We ran r²SCAN+rVV10 on AgCrP2S6 [P2/c] (+2.4% uniaxial strain along [001], other dimensions held) (remark: not the ground state) and found that its nearest-neighbor distance averaged over all atoms is 2.127 Å, its d_min(Cr–first shell) is 2.432 Å and its maximum first-shell Cr–neighbour separation r_max is 2.470 Å. When UCo3 [R-3m] (+4.5% biaxial strain in the (0001) plane, other dimensions held) is calculated with DFT-PBEsol (remark: doubtful), the nearest-neighbor distance averaged over all atoms is 2.522 Å, the d_min(U–first shell) is 2.791 Å and the maximum first-shell U–neighbour separation r_max is 3.288 Å.